Formula; Symmetry; Functional; Remark; Highest optical phonon frequency at Γ [1/cm]
NbAu3Se4; No. 215; PBE; without LO-TO splitting; 258